DFT results

Crystal & Symmetry & Case & Method & Remark & Result \\
\hline
CaLa$_2$CoO$_6$ & #148 & neutral fluorine interstitial defect, supercell of 30 atoms & HISS & - & net spin moment of the cell 2 μB; largest spin moment on one atom 1.060 μB \\
CaGa$_4$O$_7$ & #15 & vanadium replacing gallium (site 2 of 2), sublattice concentration 1/8 & PBEsol+SOC & - & net spin moment of the cell 1.945 μB; largest spin moment on one atom 1.699 μB; largest orbital moment on one atom, in size 0.051 μB \\
M-type LuTaO$_4$ & #15 & hafnium replacing lutetium, sublattice concentration 1/4 & PBEsol+SOC & - & net spin moment of the cell 0.940 μB; largest spin moment on one atom 0.489 μB; largest orbital moment on one atom, in size 0.035 μB \\
L12 Pt$_3$Sn & - & nickel replacing tin, sublattice concentration 1/8 & r2SCAN meta-GGA & doubtful & net spin moment of the cell 2.462 μB \\
Bi$_2$InSb$_3$Te$_9$ & #156 & neutral fluorine interstitial defect, supercell of 45 atoms & DFT-LDA & doubtful & net spin moment of the cell 0.001 μB; largest spin moment on one atom 0.000 μB \\
In$_3$Ga$_2$Al$_2$P$_7$ & #160 & neutral phosphorus vacancy (site 5 of 7), supercell of 42 atoms & r2SCAN+D3(BJ)-ATM & doubtful & net spin moment of the cell 0.333 μB; largest spin moment on one atom 0.043 μB \\
CrAl$_7$ & #225 & neutral aluminum vacancy (next to 10 Al and 2 Cr), supercell of 32 atoms & r2SCAN meta-GGA & doubtful & net spin moment of the cell 13.93 μB \\
HfV$_2$WO$_{10}$ & #75 & neutral vanadium vacancy, supercell of 28 atoms & mBEEF & - & net spin moment of the cell 1 μB; largest spin moment on one atom 0.200 μB \\
Ca2B2SiO7 & P-421m & Bi substituting for Ca, 1 in 8 & r2SCAN meta-GGA & doubtful: the cell isn't fully relaxed & net spin moment of the cell 1 μB; largest spin moment on one atom 0.217 μB \\
TiMo$_4$S$_8$Se$_2$ & - & rhenium replacing molybdenum (site 2 of 4) in a sheet, sublattice concentration 1/8 & HSE06 hybrid DFT & doubtful & net spin moment of the cell 0.001 μB; largest spin moment on one atom 0.000 μB \\
Tl$_5$F$_3$Br$_2$ & #12 & sulfur replacing bromine, S doping level: 25% & DFT-LDA & doubtful & net spin moment of the cell 0.356 μB; largest spin moment on one atom 0.071 μB \\
RhFeNi$_2$O$_6$ & #146 & neutral iron on the rhodium site, supercell of 40 atoms & DFT (PBEsol) & doubtful & net spin moment of the cell 9 μB; largest spin moment on one atom 1.443 μB \\
CsRbK$_2$Cl$_4$ & #10 & neutral cesium vacancy, supercell of 32 atoms & DD-RSH-CAM & - & net spin moment of the cell 1 μB; largest spin moment on one atom 0.243 μB \\
Cu$_2$ZnSiSe$_4$ & #31 & arsenic replacing silicon, sublattice concentration 1/4 & DFT (PBEsol) & doubtful & net spin moment of the cell 0.297 μB; largest spin moment on one atom 0.030 μB \\
Sc$_2$S$_3$ & #148 & titanium replacing scandium (site 1 of 3), sublattice concentration 1/12 & DFT (PBEsol) & - & net spin moment of the cell 1 μB; largest spin moment on one atom 0.476 μB \\
scheelite-type SrMoO$_4$ & #88 & ruthenium replacing strontium, sublattice concentration 1/4 & PBEsol+SOC & - & net spin moment of the cell 3.983 μB; largest spin moment on one atom 3.180 μB; largest orbital moment on one atom, in size 0.290 μB \\
In$_5$Ga$_3$P$_3$As$_5$ & #25 & neutral arsenic vacancy (site 4 of 4), supercell of 32 atoms & r2SCAN+rVV10 & doubtful: the moment doesn't fit the electron count, so bands are partly filled on this k-mesh & net spin moment of the cell 0.852 μB; largest spin moment on one atom 0.091 μB \\
MgVO$_2$ & #141 & sodium replacing magnesium, sublattice concentration 1/8 & BLYP & doubtful & net spin moment of the cell 0.221 μB; largest spin moment on one atom 2.278 μB \\
LiLa$_2$FeO$_6$ & #148 & titanium replacing lanthanum, sublattice concentration 1/8 & MS0 & not the ground state & net spin moment of the cell 11 μB; largest spin moment on one atom 2.321 μB \\
beta-As2Te3 & R-3m & Cr substituting for Te (3-fold site), 1 in 21 & r2SCAN meta-GGA & doubtful: the moment doesn't fit the electron count, so bands are partly filled on this k-mesh & net spin moment of the cell 3.384 μB; largest spin moment on one atom 3.429 μB \\
InCdTiCl$_6$ & #149 & neutral chlorine vacancy, supercell of 27 atoms & MGGAC & - & net spin moment of the cell 4 μB; largest spin moment on one atom 1.240 μB \\
HfZr2TiO8 & C2/m & H substituting for O (next to 1 Hf and 2 Zr), 1 in 24 & r2SCAN+D3(BJ)-ATM & - & net spin moment of the cell 1 μB; largest spin moment on one atom 0.697 μB \\
GeSb$_4$S$_7$ & #11 & phosphorus replacing sulfur (site 6 of 7), sublattice concentration 1/28 & vdW-DF2 & doubtful & net spin moment of the cell 1.014 μB \\
SrAl2O4 & Ama2 & N substituting for O (site 1 of 3), 12.5% N & r2SCAN+D3(BJ) & - & net spin moment of the cell 1 μB; largest spin moment on one atom 0.622 μB \\